| Crystal | System | Functional | Remark | Result |
|---|---|---|---|---|
| Cu solute at the Ir(111)∥bcc-Ta(110) CSL interface | A = 0.77 nm² per solute, coincidence lattice of 6:5 surface meshes, azimuthal rotation 19.5°, Ta strained by 0.8% and -1.3% | DFT-PBEsol | not checked against measurements; an idealized interface, with no sites tried inside the Ta | impurity segregation energy from substitutional solution in bulk iridium, energetically most favourable site (negative if bound) -0.19 eV |
| clean surface of Al₂O₃ in the amorphous phase | surface Al atom (bonded to 3 O, and to Ru of the adsorbate; 0.5 Å below the adsorbate-free surface's top heavy atom) beside intact adsorbed RuCp2, adsorbate coverage of 0.90 per nm² | r²SCAN+rVV10 | one small patch, and a learned potential made the glass; a bond of the surface opens | shortest Al–O bond length 1.72 angstrom; Al-O bond length (max) 1.80 angstrom; Al–Ru bond length to the adsorbate 2.64 angstrom |